Task: estimate the ωB97X-D3(BJ) result for the gas-phase reaction SiCl(CH3)3 + Si(OH)(CH3)(OSiH3)2 → Si(CH3)(OSiH3)2(OSi(CH3)3) + HCl (second reactant: a molecular model of a silanol beside a methyl; surface modeled: a low-k organosilicate).
Answer: Si-O distance (new bond, first product) 1.66 Å, BO_Mayer(Si–O) of the new bond in product 1 1.05, Hirshfeld charge of the reaction-site Si atom in the first product 0.46 e, distance between the newly bonded H and Cl atoms in the second product 1.28 Å and Mayer bond order of the new H-Cl bond in the second product 0.99

Task: estimate the B3LYP-D4/C-PCM result for the first transition state in the aqueous cleavage of the Si-O bond of SiF3-OSi(OH)3 (a cluster model of SiO2) by two HF (3 further explicit waters, etchant at 1 mol/L, its parts already together, associative path; at this point: Si-F forms and H transfer).
Answer: silicon–oxygen separation along the bond to the leaving group 1.592 Å, imaginary frequency magnitude 109 cm^-1, Si···F distance for the bond being formed 2.329 Å and angle between the incoming and leaving groups at the reaction center 82 deg

Q: What does B3LYP-D4/C-PCM give for the second transition state in the aqueous cleavage of the Si-O bond of Si(OSiH3)F2-OSiH3 (a cluster model of SiO2) by water (helped by H2PO4⁻) (3 further explicit waters, etchant at 1 mol/L, associative path; at this point: H transfer)?
A: The silicon–oxygen separation along the bond to the leaving group is 1.650 Å and the imaginary frequency magnitude is 336 cm^-1.

Q: What does ωB97X-D3(BJ) give for the product complex of the gas-phase silylation Pt(acac)2 + Si2H6 → Pt(SiH3)(acac) + SiH3OC(CH3)(CHC(CH3)(O)) (singlet; acac: acetylacetonate)?
A: The Si–O distance (bond formed in the reaction) is 1.68 Å and the Si–O Mayer BO (bond made in the reaction) is 1.01.

Task: estimate the B3LYP-D4/C-PCM result for the second intermediate in the aqueous cleavage of the Si-O bond of Si(OSiH3)3-OSiH3 (a cluster model of SiO2) by water (3 further explicit waters, in pure water, associative path; at this point: adduct).
Answer: silicon–oxygen separation along the bond to the leaving group 1.814 Å

Q: What does B3LYP-D4/C-PCM give for the second transition state in the aqueous cleavage of the Si-O bond of SiF2-O in the ring SiF2O(SiH2O)4 (a cluster model of SiO2) by HF2⁻ (3 further explicit waters, etchant at 1 mol/L, associative path; at this point: Si-F forms and H transfer)?
A: The silicon–oxygen separation along the bond to the leaving group is 1.685 Å, the imaginary frequency magnitude is 161 cm^-1, the Si···F distance for the bond being formed is 2.280 Å and the angle between the incoming and leaving groups at the reaction center is 178 deg.

Q: What does B3LYP-D4/C-PCM give for the second transition state in the aqueous cleavage of the Si-O bond of SiF3-OSiH3 (a cluster model of SiO2) by HF with H3PO4 (3 further explicit waters, etchant at 1 mol/L, its parts already together, associative path; at this point: Si-O forms)?
A: The silicon–oxygen separation along the bond to the leaving group is 1.698 Å, the imaginary frequency magnitude is 56 cm^-1, the Si···O distance for the bond being formed is 2.828 Å and the angle between the incoming and leaving groups at the reaction center is 75 deg.

Q: What does B3LYP-D4/C-PCM give for the first transition state in the aqueous cleavage of the Si-O bond of SiF3-OSi(CH3)3 (a cluster model of a silylated oxide or low-k film) by H3PO4 (3 further explicit waters, etchant at 1 mol/L, associative path; at this point: Si-O forms)?
A: The silicon–oxygen separation along the bond to the leaving group is 1.602 Å, the imaginary frequency magnitude is 123 cm^-1, the Si···O distance for the bond being formed is 2.299 Å and the angle between the incoming and leaving groups at the reaction center is 85 deg.

Task: estimate the B3LYP-D4/C-PCM result for the intermediate in the aqueous cleavage of the Si-O bond of Si(CH(CH3)2)(OH)2-OSiH3 (a cluster model of a low-k film or a silane's monolayer) by acid hydrolysis with H3O⁺ (3 further explicit waters, etchant at 1 mol/L, associative path; at this point: adduct).
Answer: silicon–oxygen separation along the bond to the leaving group 1.828 Å

Q: What does B3LYP-D4/C-PCM give for the fifth intermediate in the aqueous cleavage of the Si-O bond of Si(OH)F2-OSiH3 (a cluster model of SiO2) by two HF (3 further explicit waters, etchant at 1 mol/L, its parts already together, associative path; at this point: adduct)?
A: The silicon–oxygen separation along the bond to the leaving group is 1.897 Å.

Task: estimate the B3LYP-D4/C-PCM result for the third transition state in the aqueous cleavage of the Si-O bond of SiF3-OAs(OH)2 (a cluster model of arsenic-doped oxide) by HF2⁻ (3 further explicit waters, etchant at 1 mol/L, associative path; at this point: Si-O breaks).
Answer: silicon–oxygen separation along the bond to the leaving group 1.703 Å and imaginary frequency magnitude 91 cm^-1

Q: What does B3LYP-D4/C-PCM give for the second transition state in the aqueous cleavage of the Si-O bond of Si(OH)F2-OSiH3 (a cluster model of SiO2) by HF2⁻ (no further explicit waters, etchant at 1 mol/L, associative path; at this point: Si-O breaks and H transfer)?
A: The silicon–oxygen separation along the bond to the leaving group is 2.275 Å and the imaginary frequency magnitude is 112 cm^-1.

Q: What does ωB97X-D3(BJ) give for the activated complex in the gas-phase reaction between Si(CH3)3(OCH3) and cyclic NHSiH2NHSiH2 yielding Si(CH3)3(NHSiH2NHSiH2OCH3) (singlet path; second reactant: a molecular model of a silazane ring of two Si; surface modeled: silicon nitride)?
A: The incipient Si–O bond distance is 1.78 Å and the Mayer bond order (MBO) of the Si–O bond being formed is 0.72.

Task: estimate the B3LYP-D4/C-PCM result for the first intermediate in the aqueous cleavage of the Si-O bond of Si(OSiH3)2F-OSiH3 (a cluster model of SiO2) by F⁻ with NH4⁺ (3 further explicit waters, etchant at 1 mol/L, its parts already together, associative path; at this point: adduct).
Answer: silicon–oxygen separation along the bond to the leaving group 1.672 Å

Task: estimate the B3LYP-D4/C-PCM result for the fourth transition state in the aqueous cleavage of the Si-O bond of Si(OH)F2-OSiH3 (a cluster model of SiO2) by F⁻ (6 further explicit waters, etchant at 1 mol/L, associative path; at this point: H transfer).
Answer: silicon–oxygen separation along the bond to the leaving group 1.859 Å and imaginary frequency magnitude 600 cm^-1

Q: What does B3LYP-D4/C-PCM give for the first intermediate in the aqueous cleavage of the Si-O bond of SiF2-O in the ring SiF2O(SiH2O)4 (a cluster model of SiO2) by acid hydrolysis with H3O⁺ (3 further explicit waters, etchant at 1 mol/L, associative path; at this point: adduct)?
A: The silicon–oxygen separation along the bond to the leaving group is 1.660 Å.